DFT results

Q: What does DFT-r2SCAN give for interstitial C at the asymmetric 52.2° grain boundary (3 -4 0)/(2 -11 10) (Σ75) in fcc Cu (site ranked 10 of 70 from the most stable by a learned potential, 1.04 solute atoms per nm²)?
A: The shortest C–Cu interatomic distance is 2.01 angstrom, the Bader charge qB of the C impurity is -0.99 e and the Voronoi polyhedron volume of the C impurity is 8.2 Å3.